Computed values

a-GaZnO (Ga:Zn = 2:1), O atom (neighbours Ga at 1.86 Å (which has 4 O), Ga at 1.89 Å (4 O), Ga at 2.20 Å (4 O); 1.62 Å from the defect) at an O vacancy (charge +1; the missing O was bonded to 3 Ga; nearest metals Ga at 1.6 Å, Ga at 1.9 Å, Ga at 2.1 Å, Zn at 3.2 Å and Ga at 3.2 Å) by r2SCAN (remark: a learned potential made the glass; this form is never the stable one in HSE06) => s contribution to the local spin moment in the PAW sphere 0.013 electrons, p spin population ρp inside the atom's PAW sphere 0.079 electrons
a-InGaO (In:Ga = 1:2), Ga atom (neighbours O at 1.82, 1.82 and 1.88 Å; nearest metal In at 3.01 Å; 1.71 Å from the defect) with the most spin in its sphere at an O vacancy (charge +1; the missing O was bonded to 2 In and 2 Ga; nearest metals Ga at 1.7 Å, In at 2.0 Å, In at 2.4 Å, Ga at 2.5 Å and Ga at 3.4 Å) by r2SCAN (remark: a learned potential made the glass; this form is never the stable one in HSE06) => s contribution to the local spin moment in the PAW sphere 0.058 electrons, p spin population ρp inside the atom's PAW sphere 0.093 electrons, spin-up minus spin-down d occupation in the atom's PAW sphere 0.011 electrons
low-density non-crystalline InGaZnO4 (mass density 4.75 g/cm³), O atom (neighbours Ga at 1.84 Å (which has 4 O), Ga at 1.89 Å (4 O), In at 2.31 Å (4 O); 3.07 Å from the defect) at an O vacancy (charge +1; the missing O was bonded to 2 In, 1 Ga and 1 Zn; nearest metals Ga at 1.9 Å, Zn at 2.4 Å, In at 2.7 Å, In at 2.8 Å and Zn at 3.4 Å) by HSE06 on r2SCAN geometries (remark: a learned potential made the glass; this form is never the stable one in HSE06) => s contribution to the local spin moment in the PAW sphere 0.008 electrons, p spin population ρp inside the atom's PAW sphere 0.075 electrons
amorphous In-Ga-Zn oxide (In:Ga:Zn = 1:1:2), Zn atom (neighbours O at 1.90 and 1.95 Å; nearest metal Ga at 2.82 Å; 1.78 Å from the defect) at an O vacancy holding one H (charge 0; as H on metal; the missing O was bonded to 1 Ga and 3 Zn; nearest metals Zn at 1.8 Å, Ga at 1.8 Å, Zn at 2.9 Å, Zn at 3.4 Å and Zn at 3.4 Å) by LAK on r2SCAN geometries (remark: a learned potential made the glass; this form is never the stable one in HSE06) => s contribution to the local spin moment in the PAW sphere 0.059 electrons, p spin population ρp inside the atom's PAW sphere 0.057 electrons, spin-up minus spin-down d occupation in the atom's PAW sphere 0.015 electrons
In-Ga-Zn oxide (amorphous, 1:3:6 metal atomic ratio), O atom (neighbours Ga at 1.85 Å (which has 3 O), Ga at 1.86 Å (4 O), Zn at 2.08 Å (4 O); 2.98 Å from the defect) at an O vacancy (charge +1; the missing O was bonded to 2 Ga and 2 Zn; nearest metals Ga at 1.9 Å, Zn at 2.4 Å, Zn at 2.4 Å, Ga at 2.7 Å and Ga at 3.5 Å) by LAK on r2SCAN geometries (remark: a learned potential made the glass; this form is never the stable one in HSE06) => s contribution to the local spin moment in the PAW sphere 0.006 electrons, p spin population ρp inside the atom's PAW sphere 0.064 electrons
In-Ga-Zn oxide (amorphous, 5:1:6 metal atomic ratio), O atom (neighbours Zn at 1.87 Å (which has 4 O), Zn at 1.96 Å (4 O), In at 2.10 Å (5 O); H at 2.27 Å; 2.27 Å from the defect) at interstitial H (charge 0; as H on metal; nearest metals Zn at 1.8 Å, Zn at 1.8 Å, In at 2.1 Å, Zn at 2.9 Å and In at 3.5 Å) by HSE06 on r2SCAN geometries (remark: a learned potential made the glass; the structure isn't a minimum in HSE06; this form is never the stable one in HSE06) => s contribution to the local spin moment in the PAW sphere 0.004 electrons, p spin population ρp inside the atom's PAW sphere 0.129 electrons
In-Ga-Zn oxide (amorphous, 2:1:1 metal atomic ratio), Zn atom (neighbours O at 1.92, 1.94, 1.96 and 2.12 Å; H at 1.73 Å; nearest metal In at 2.93 Å; 1.73 Å from the defect) at interstitial H (charge 0; as H on metal; nearest metals Zn at 1.7 Å, In at 2.5 Å, Ga at 2.6 Å, In at 2.7 Å and In at 2.7 Å) by LAK on r2SCAN geometries (remark: a learned potential made the glass; this form is never the stable one in HSE06) => s contribution to the local spin moment in the PAW sphere -0.017 electrons, p spin population ρp inside the atom's PAW sphere -0.013 electrons, spin-up minus spin-down d occupation in the atom's PAW sphere 0.116 electrons
In-Ga-Zn oxide (amorphous, 2:1:3 metal atomic ratio), In atom (neighbours O at 2.09, 2.20, 2.21, 2.21, 2.25 and 2.27 Å; nearest metal Zn at 3.03 Å; 3.64 Å from the defect) at an O vacancy (charge +1; the missing O was bonded to 2 In and 2 Zn; nearest metals Zn at 2.0 Å, In at 2.0 Å, In at 2.4 Å, Zn at 2.8 Å and In at 3.4 Å) by r2SCAN (remark: a learned potential made the glass; it may ionize in a larger cell; this form is never the stable one in HSE06) => s contribution to the local spin moment in the PAW sphere 0.004 electrons, p spin population ρp inside the atom's PAW sphere 0.000 electrons, spin-up minus spin-down d occupation in the atom's PAW sphere 0.000 electrons
amorphous In-Zn oxide (In:Zn = 1:3), H atom (neighbours Zn at 1.73 Å (which has 4 O), Zn at 2.13 Å (5 O); nearest O at 2.12 and 2.66 Å) with the most spin in its sphere at interstitial H (charge 0; as H on metal; nearest metals Zn at 1.7 Å, Zn at 2.1 Å, Zn at 2.8 Å, Zn at 3.0 Å and Zn at 3.1 Å) by r2SCAN (remark: a learned potential made the glass; the structure isn't a minimum in HSE06; this form is never the stable one in HSE06) => s contribution to the local spin moment in the PAW sphere 0.227 electrons
a-InGaO (In:Ga = 1:5), In atom (neighbours O at 2.04, 2.05, 2.23, 2.28, 2.40 and 2.48 Å; nearest metal Ga at 3.27 Å; 5.2 Å from the defect) at an O vacancy (charge +1; the missing O was bonded to 1 In and 2 Ga; nearest metals In at 2.0 Å, Ga at 2.0 Å, Ga at 3.1 Å, Ga at 3.1 Å and Ga at 3.5 Å) by r2SCAN (remark: a learned potential made the glass; this form is never the stable one in HSE06) => s contribution to the local spin moment in the PAW sphere 0.003 electrons, p spin population ρp inside the atom's PAW sphere 0.001 electrons, spin-up minus spin-down d occupation in the atom's PAW sphere 0.001 electrons
a-InZnO (In:Zn = 1:2), H atom (neighbours Zn at 1.66 Å (which has 3 O), Zn at 1.80 Å (4 O); nearest O at 2.38 and 2.61 Å) at interstitial H (charge 0; as H on metal; nearest metals Zn at 1.7 Å, Zn at 1.8 Å, Zn at 2.5 Å, Zn at 3.1 Å and In at 3.3 Å) by r2SCAN (remark: a learned potential made the glass; the structure isn't a minimum in HSE06; this form is never the stable one in HSE06) => s contribution to the local spin moment in the PAW sphere 0.081 electrons
In-Ga-Zn oxide (amorphous, 5:1:3 metal atomic ratio), In atom (neighbours O at 2.13, 2.18, 2.19, 2.20 and 2.60 Å; nearest metal Zn at 3.06 Å; 2.04 Å from the defect) with the most spin in its sphere at an O vacancy holding one H (charge 0; as H on metal; the missing O was bonded to 2 In, 1 Ga and 1 Zn; nearest metals In at 2.0 Å, In at 2.0 Å, In at 2.6 Å, In at 3.3 Å and Ga at 3.5 Å) by HSE06 on r2SCAN geometries (remark: a learned potential made the glass; the structure isn't a minimum in HSE06; it may ionize in a larger cell; this form is never the stable one in HSE06) => s contribution to the local spin moment in the PAW sphere 0.110 electrons, p spin population ρp inside the atom's PAW sphere 0.045 electrons, spin-up minus spin-down d occupation in the atom's PAW sphere 0.008 electrons
In-Ga-Zn oxide (amorphous, 1:3:2 metal atomic ratio), Ga atom (neighbours O at 1.88, 1.92, 1.93 and 1.96 Å; nearest metal Ga at 2.87 Å; 1.7 Å from the defect) at an O vacancy (charge +1; the missing O was bonded to 2 Ga and 1 Zn; nearest metals Ga at 1.7 Å, Ga at 1.7 Å, Zn at 2.6 Å, Ga at 3.3 Å and Zn at 3.5 Å) by HSE06 on r2SCAN geometries (remark: a learned potential made the glass; this form is never the stable one in HSE06) => s contribution to the local spin moment in the PAW sphere 0.017 electrons, p spin population ρp inside the atom's PAW sphere 0.022 electrons, spin-up minus spin-down d occupation in the atom's PAW sphere 0.012 electrons
In-Ga-Zn oxide (amorphous, 1:2:1 metal atomic ratio), Ga atom (neighbours O at 1.94, 1.94, 2.00 and 2.09 Å; nearest metal Zn at 2.90 Å; 1.97 Å from the defect) with the most spin in its sphere at an O vacancy holding two H (charge +1; as H2; the missing O was bonded to 1 In, 1 Ga and 1 Zn; nearest metals Ga at 2.0 Å, Zn at 2.0 Å, In at 2.9 Å, Ga at 3.1 Å and Ga at 3.2 Å) by r2SCAN (remark: a learned potential made the glass; this form is never the stable one in HSE06) => s contribution to the local spin moment in the PAW sphere 0.106 electrons, p spin population ρp inside the atom's PAW sphere 0.108 electrons, spin-up minus spin-down d occupation in the atom's PAW sphere 0.007 electrons
amorphous In-Ga-Zn oxide (In:Ga:Zn = 3:2:1), O atom (neighbours Ga at 1.83 Å (which has 3 O), Zn at 1.98 Å (4 O), In at 2.17 Å (6 O); 3.24 Å from the defect) at an O vacancy (charge +1; the missing O was bonded to 2 In and 2 Ga; nearest metals Ga at 1.8 Å, Ga at 1.9 Å, In at 2.2 Å, In at 2.4 Å and Ga at 3.5 Å) by r2SCAN (remark: a learned potential made the glass; this form is never the stable one in HSE06) => s contribution to the local spin moment in the PAW sphere 0.004 electrons, p spin population ρp inside the atom's PAW sphere 0.063 electrons
amorphous In-Ga-Zn oxide (In:Ga:Zn = 2:3:1), O atom (neighbours Ga at 1.86 Å (which has 4 O), Ga at 1.91 Å (3 O), In at 2.09 Å (6 O); 3.94 Å from the defect) at an O vacancy holding one H (charge 0; as H on metal; the missing O was bonded to 1 In, 1 Ga and 1 Zn; nearest metals In at 1.9 Å, Zn at 2.1 Å, Ga at 2.3 Å, In at 3.3 Å and In at 3.4 Å) by LAK on r2SCAN geometries (remark: a learned potential made the glass; it may ionize in a larger cell; this form is never the stable one in HSE06) => s contribution to the local spin moment in the PAW sphere 0.006 electrons, p spin population ρp inside the atom's PAW sphere 0.045 electrons